Calculated properties

ωB97M-V without VV10//ωB97X-D3(BJ) run on gaseous SnMe3(CF3), name: trimethyl(trifluoromethyl)tin (remark: not checked against measurements) finished: electronic contribution to the mean static polarizability = 13.8 Å3
PBEsol on r2SCAN geometries run on W on Hf's site in amorphous Hf41Si11N48, mean over sites (remark: not checked against measurements; a learned potential made the glass) finished: formation energy of the substitutional atom, bulk W and Hf references = 3.08 eV
HSE06 on r2SCAN geometries run on a-In–Ga–Zn–O with cation ratio In:Ga:Zn = 2:1:2, H atom (of a hydroxyl; nearest O at 0.993 and 1.82 Å; its O has In at 2.21 Å (which has 6 O), In at 2.32 Å (6 O), In at 2.34 Å (5 O)) at interstitial H (charge +1; as a hydroxyl; nearest metals In at 2.5 Å, Ga at 2.7 Å, In at 2.7 Å, In at 2.9 Å and Ga at 2.9 Å) (remark: such values missed their lab check, which had only other elements; a learned potential made the glass) finished: ²H C_Q = 0.217 MHz, asymmetry parameter of the nuclear quadrupole interaction = 0.05
PBEsol run on Y4C5 (Pbam), r2SCAN structure, axes c < a < b finished: specific Sharvin conductance, (001) plane = 0.395 ×10¹⁵ S/m², specific Sharvin conductance, (100) plane = 0.294 ×10¹⁵ S/m², specific Sharvin conductance, (010) plane = 0.318 ×10¹⁵ S/m², specific Sharvin conductance, (110) plane = 0.316 ×10¹⁵ S/m², specific Sharvin conductance, (101) plane = 0.391 ×10¹⁵ S/m², specific Sharvin conductance, (011) plane = 0.399 ×10¹⁵ S/m²
r2SCAN run on Mo (molybdenum) (Im-3m), B(i) center, most stable site, B next to 6 Mo finished: B Bader charge = -1.01 e, B Bader volume = 8.5 Å3
PBEsol run on Si at the Σ5 (001) twist boundary in face-centred cubic Cu, one solute atom per 0.64 nm² (remark: the same calculation in r2SCAN missed its lab check) finished: solute binding energy at the most stable site relative to a substitutional site in bulk Cu, negative if bound = -0.15 eV
DD-PBE0 run on one added water molecule (whole or as two hydroxyls) in amorphous In-Ga oxide (In:Ga = 2:1), at a site beside a void where it rests at charge 0 as two hydroxyls, with O bonded to Ga at 1.88 Å, Ga at 1.98 Å, and O bonded to In at 2.14 Å, In at 2.20 Å, Fermi level at the conduction band minimum, against water vapour (remark: a learned potential made the glass; not checked against measurements, and a related check on crystals missed; without dispersion; one site in one model) finished: energy required to form the defect in charge state 0 = -1.34 eV
RPBE run on hcp ruthenium, Rh(Ru) center (remark: the same calculation in PBEsol missed its lab check) finished: lowest eigenvalue of the elastic dipole tensor (positive for lattice expansion) = 0.4 eV, P_2, elastic dipole tensor eigenvalue with P_1 ≤ P_2 ≤ P_3 (positive for expansion) = 0.4 eV, P_1 (elastic dipole principal values ordered P_1 ≥ P_2 ≥ P_3, positive for dilatation of the crystal) = 0.7 eV
ωB97M-V/SMD//B3LYP-D4 with no outer waters run on Ni(C7H5O2)(H2O)5⁺ (aq), octahedral, triplet, ligand bound by 1 carboxyl O; ligand, in any protonation state: benzoate finished: Ni–O(carboxyl) Wiberg bond index = 0.21, lowest Ni–OH2 Wiberg bond index = 0.15, max Wiberg BO for Ni–aqua bonds = 0.18
CCSD(T)//PBE0-D3(BJ) run on gas-phase reaction B(NH2)3 → B(NH2)2 + NH2 (remark: not checked against measurements) finished: BDE at 298 K = 516.0 kJ/mol
DD-r2SCAN run on β-Ga2O3 (C2/m), interstitial C, net spin 0 μB at charge 0 and 1 μB at charge -1, in a metastable form at charge 0 (remark: a lower electronic state was found; such values missed their lab check) finished: relaxation energy in charge state 0, from the equilibrium geometry of charge state -1 = 1.90 eV
transition-state theory on optB88-vdW//r2SCAN+rVV10 run on amorphous SiO2 with 4.1 OH/nm², reaction [C6H5O3P]H* + MoCl5 → [C6H5O3P]MoCl4* + HCl at a full inhibitor layer of phenylphosphonic acid (bound by PhPO3H2 + OH* → PC6H6O3* + H2O; 3.4 per nm²), less one molecule per cell,, 1.45 nm² cell, gas at 10 Pa (remark: not checked against measurements; a chelated product may be lower; from a constrained structure, not a true saddle; one patch of a glass that a learned potential made; the products lie above the transition state; the slab has a lower form; with estimated vibrations) finished: log10(net TOF / s⁻¹) at 250 °C, without competing reactions = -3.9, log10(net TOF / s⁻¹) at 400 °C, without competing reactions = 0.5, log10(net TOF / s⁻¹) at 550 °C, without competing reactions = 1.4
r2SCAN+rVV10 run on one bismuth atom on an unsupported 1H-phase WSe2 monolayer with one selenium vacancy on the upper side, where it lands from above, in a periodic sheet of 80 atoms finished: highest occupied molecular orbital (HOMO) energy with respect to the vacuum on the atom's side of the sheet = -5.19 eV, LUMO energy relative to the vacuum level on the atom's side = -4.92 eV
HSE06 on r2SCAN+rVV10 geometries run on zinc-blende-type Al0.67Sc0.33N alloyed with B at a cation fraction of 12.5%, stress-free, one quasi-random Al26Sc16B6N48 cell (remark: not checked against measurements) finished: total energy relative to the wurtzite structure = 152.6 meV per formula unit
PBEsol on rescaled r2SCAN geometries run on CoSi2 (cobalt disilicide) (Fm-3m) (remark: not checked against measurements) finished: bulk ballistic conductance per unit area along [001] at room temperature = 0.806 ×10¹⁵ S/m²
RPBE run on fcc Cu(111) / 11 atomic planes of Ta-terminated WC-type TaN(0001) / fcc Cu(111) junction, listed from the bottom up, matched at 4:3:4 surface cells, strained by up to 0.4%, each crystal's close-packed rows turned from the last one's by 30° then 30°, the two leads aligned (remark: the same calculation in r2SCAN missed its lab check; an idealized interface) finished: W_adh (TaN/upper Cu) = 3.15 J/m^2
optB88-vdW//r2SCAN+rVV10 run on Cu2O(100) with a bridging OH density of 5.6 nm⁻², as a model of the native oxide on Cu, reaction HfCp2Me2 → Hf(C5H5)2Me* + Me* (with one of the surface's OH pulled off it and onto the Hf in the product's settled form, so that the unit has no bond to the surface; HfCp2Me2 = bis(cyclopentadienyl)dimethylhafnium), 1.43 nm² cell (remark: r2SCAN+rVV10 missed its lab check on barriers) finished: reaction barrier from the adsorbed state = 1.06 eV, transition-state energy referenced to the reactants at infinite separation = 0.07 eV
rev-vdW-DF2 run on RhOCp adsorbed on Rh(111) finished: net Bader charge of the adsorbate = -0.29 e, work function change upon adsorption at one adsorbate per 1.01 nm² = -1.11 eV, largest harmonic frequency of the adsorbed species = 3156 cm⁻¹
ωB97X-D3(BJ) run on reactant-side complex (gas-phase ligand exchange, WOF4 + AlH(CH3)2 → WH(O)F3 + Al(CH3)2F), singlet finished: d(Al–F) for the bond formed by the reaction = 3.40 Å, bond order (Mayer) of the Al–F bond formed on going from reactants to products = 0.00
transition-state theory on rev-vdW-DF2//r2SCAN+rVV10 run on clean (110) surface of tungsten, reaction HfCl4 → HfCl3* + Cl* at a full inhibitor layer of 1,3-dimethylimidazol-2-ylidene (bound by IMe → C5H7N2* + ½ H2; 3.4 per nm²), less one molecule per cell,, 1.48 nm² cell, gas at 10 Pa (remark: not checked against measurements; with estimated vibrations) finished: log10(net TOF / s⁻¹) at 150 °C, without competing reactions = 4.2, log10(net TOF / s⁻¹) at 250 °C, without competing reactions = 4.1, log10(net TOF / s⁻¹) at 350 °C, without competing reactions = 3.4
HSE06 on r2SCAN geometries run on amorphous InGaZnO4 of low density (5.24 g/cm³), O atom (bonded to 1 Ga and 2 Zn; 3.65 Å from the defect) at interstitial H (charge -1; as a hydroxyl; nearest metals Ga at 2.4 Å, Zn at 2.5 Å, Zn at 2.5 Å, In at 2.6 Å and In at 3.1 Å) (remark: such values missed their lab check; a learned potential made the glass; metals trap two of the electrons, and in HSE06 such forms are almost never as stable as charge +1; includes a lasting rearrangement of the glass) finished: electric quadrupole coupling constant C_Q of the O-17 nucleus = 5.25 MHz
PBEsol ΔSCF on HSE06 geometries run on amorphous InGaZnO4 with an amorphous HfO2 overlayer, In atom (bonded to 5 O at 2.07 to 2.28 Å; 5.5 Å into the amorphous InGaZnO4 from the interface) in a stack (remark: atoms' shifts narrowly missed their lab check; one small model of the interface) finished: ΔE_B(In 3d) referenced to the average line position inside the a-InGaZnO4 layer = 0.04 eV, initial-state contribution to the In 3d core-level shift relative to the mean line inside the amorphous InGaZnO4 = 0.11 eV, ΔBE(In 3d) from final-state screening (vs. a-InGaZnO4 interior average) = -0.07 eV
DD-PBE0 run on H at an interstitial site in amorphous In-Ga-Zn oxide (In:Ga:Zn = 2:1:1 at. ratio), 171-atom sample no. 2, Fermi level at the conduction band minimum, against ½H2 (remark: a learned potential made the glass; the activation energy is too high, to judge by measurements) finished: E_f + E_m (lowest formation energy, long-range migration barrier), q = +1 = 0.49 eV
r2SCAN ΔSCF on r2SCAN+rVV10 geometries run on pristine cobalt (0001) substrate, surface Co atom (bonded to H and 9 Co, and to Si of the adsorbate; 0.1 Å above the adsorbate-free surface's top heavy atom; one of 3 alike) beside reacted SiH3(NiPr2) (split into C6H15NSi (on Co) and 2 × H (on Co)), coverage 1.19 per nm² (remark: its lab check passed, but had no case like this; its calibration, in a metal, may not carry over; other products may be lower; about the mean of a spin-split line) finished: cobalt 2p3/2 electron binding energy below the Fermi level after calibration against a single experimental peak = 778.37 eV
HSE06 run on zinc-blende gallium arsenide (F-43m), H(i) center, charge 0, spin 1/2, about C3v symmetry, nucleus: As with 4 Ga at 2.43 to 2.46 Å, 3.63 Å from the atom with the most spin, mean of 3 alike (remark: this charge is never the stable one; the isotropic part lacks core polarization; in a test radical the isotropic part was over 25% off the all-electron value) finished: ⁷⁵As principal hyperfine coupling constant of smallest magnitude = 53.4 MHz, principal HFCC A(⁷⁵As), intermediate in magnitude = 55.9 MHz, arsenic-75 hyperfine tensor eigenvalue with the largest absolute value = 58.1 MHz
r2SCAN+rVV10 run on tetragonal (P42/nmc) HfO2 doped with La on 6.25% of the cation sites, with compensating vacancies on 1.56% and uncompensated vacancies on 1.56% of the O sites, stress-free, one quasi-random Hf30La2O62 cell (remark: not checked against measurements; the tetragonal cell is distorted, and is tetragonal only on average) finished: pseudocubic lattice parameter, shortest axis = 5.110 Å, intermediate axis length of the pseudocubic unit cell = 5.111 Å, longest pseudocubic lattice constant = 5.148 Å
PBE0-D3(BJ)//ωB97X-D3(BJ) run on electron-induced dipolar dissociation of gaseous SiHCl2Br into H⁻ and SiCl2Br⁺ (remark: not checked against measurements) finished: minimum energy thermochemically required for the reaction at 0 K = 10.90 eV
r2SCAN+rVV10 on rescaled r2SCAN geometries run on TiSi2 (titanium disilicide) (Cmcm), bound H–vacancy pair, with the vacancy on the Ti site,, H next to 2 Si and 2 Ti (remark: not checked against measurements) finished: E_b of interstitial H to the vacancy (no ZPE, E_b > 0 for attraction) = 0.34 eV, H–vacancy binding energy (relative to interstitial H, positive for attraction, with r2SCAN ZPE correction) = 0.38 eV
rev-vdW-DF2//r2SCAN+rVV10 run on TiN (100), bare, bis(ethylcyclopentadienyl)ruthenium adsorbed on a full inhibitor layer of butyltrihydroxysilane (bound by Si(nBu)(OH)3 → SiC4H11O3* + ½ H2; 5.6 per nm²), 1.78 nm² cell (remark: not checked against measurements; its electronic state is in doubt) finished: molecular ΔE_ads (negative for binding) = -0.43 eV
r2SCAN+rVV10 on rescaled rev-vdW-DF2 geometries run on As in place of one Ti atom 4.2 Å below the Al-terminated γ-TiAl(110) surface, indices of the four-atom cell (remark: the same calculation in rev-vdW-DF2 missed its lab check on pure metals; the slab may have a lower magnetic state) finished: E_subst for As replacing Ti, with μ(As) = E(AsH3, gas) − (3/2)E(H2, gas) and μ(Ti) = E(solid Ti) per atom = -0.51 eV
PBEsol run on wurtzite AlN with Be on 16.7% of the cation sites and Ge on 16.7% of the cation sites, stress-free, one quasi-random Al32Be8Ge8N48 cell, single domain (remark: not checked against measurements) finished: e33 piezoelectric coefficient = 1.26 C/m2, e31 piezoelectric coefficient = -0.49 C/m2, e15 piezoelectric coefficient = -0.27 C/m2, effective piezoelectric stress coefficient e31,f of a clamped film = -0.83 C/m2
transition-state theory on r2SCAN+rVV10 run on hydrogenated amorphous silicon nitride (SiN:H) with 20% H (modelled as Si44N62H26), one NH3 molecule, at one cell's bottleneck, in a ring of 6 Si and 6 N atoms, centred 0.63 Å from the nearest atom of the undisturbed glass, closest contact H to N 1.76 Å (remark: not checked against measurements; the glass is a bond-switching model; for the intact gas, which may also react with the glass; uncertain by an order of magnitude or more; a real film may be far more permeable) finished: log10 P at 200 °C for that cell (dilute-gas permeability P in mol/(m·s·Pa)) = -34.3, log10 P at 400 °C for that cell (dilute-gas permeability P in mol/(m·s·Pa)) = -28.9